Q: What does DFT (r2SCAN) give for CrNiIr2 (space group Pmmm)?
A: The elastic constant C44 is 195 GPa, the elastic constant C55 is 115 GPa and the elastic constant C66 is 192 GPa.

Q: What does DFT (r2SCAN) give for Co2 In1 Sc8 (space group Imm2)?
A: The elastic constant C11 is 120 GPa, the elastic constant C12 is 41.4 GPa, the elastic constant C13 is 46.8 GPa, the elastic constant C22 is 118 GPa, the elastic constant C23 is 46.6 GPa and the elastic constant C33 is 112 GPa.

Task: estimate the DFT (r2SCAN) result for Co1 Sc2 Zr1 (space group Cmcm).
Answer: elastic constant C44 12.7 GPa, elastic constant C55 39.0 GPa and elastic constant C66 41.2 GPa

Q: What does DFT (r2SCAN) give for Mo3 Nb4 Ta4 (space group C2/m)?
A: The elastic constant C46 is -11.6 GPa.

Task: estimate the DFT (r2SCAN) result for Ag1 Cu1 O4 Sb1 (space group Imma) (remark: elastically unstable).
Answer: elastic constant C44 58.2 GPa, elastic constant C55 -5.3 GPa and elastic constant C66 14.2 GPa

Task: estimate the r2SCAN+rVV10 result for C₇H₁₄O₂Cl₂ (space group P1).
Answer: elastic constant C11 32.6 GPa, elastic constant C12 6.7 GPa, elastic constant C13 11.8 GPa, elastic constant C22 19.6 GPa, elastic constant C23 14.3 GPa and elastic constant C33 43.2 GPa

Q: What does DFT (r2SCAN) give for Ca3 Mn1 S8 Y3 (space group R3̄m)?
A: The elastic constant C11 is 127 GPa, the elastic constant C12 is 37.9 GPa, the elastic constant C13 is 44.7 GPa, the elastic constant C33 is 107 GPa, the elastic constant C44 is 51.8 GPa and the elastic constant C14 is -15.0 GPa.

Task: estimate the r2SCAN+rVV10 result for Ag1 Ba1 La1 S2 Se1 (space group Cmcm) (remark: elastically unstable).
Answer: elastic constant C11 107 GPa, elastic constant C12 36.1 GPa, elastic constant C13 21.7 GPa, elastic constant C22 64.2 GPa, elastic constant C23 25.0 GPa and elastic constant C33 80.5 GPa

Q: What does DFT (r2SCAN) give for Ga1 P2 S3 Y6 (space group C2/m)?
A: The elastic constant C46 is -11.5 GPa.

Task: estimate the r2SCAN+rVV10 result for C₆H₂₂N₄OS₃Sn (space group P1̄).
Answer: elastic constant C44 9.6 GPa, elastic constant C55 8.6 GPa, elastic constant C66 8.3 GPa, elastic constant C14 -1.3 GPa, elastic constant C15 0.4 GPa and elastic constant C16 0.1 GPa

Q: What does r2SCAN+rVV10 give for Mn1 Se3 Sn1 (space group P2₁/m)?
A: The elastic constant C11 is 104 GPa, the elastic constant C12 is 32.6 GPa, the elastic constant C13 is 17.3 GPa, the elastic constant C22 is 95.2 GPa, the elastic constant C23 is 14.4 GPa and the elastic constant C33 is 41.1 GPa.

Task: estimate the r2SCAN+U result for O24 P7 V4 (space group P1̄).
Answer: elastic constant C24 -1.1 GPa, elastic constant C25 -0.5 GPa, elastic constant C26 -5.8 GPa, elastic constant C34 18.5 GPa, elastic constant C35 6.8 GPa and elastic constant C36 7.9 GPa